First-principles data

wurtzite AlN [P63mc], B on Al's site next to O on N's site, charge -1, C1 but nearly Cs symmetry; HSE06 at r²SCAN's lattice; average distance between the defect B atom and 3 neighboring N atoms 1.666 Å; average distance between the defect O atom and 3 neighboring Al atoms 1.823 Å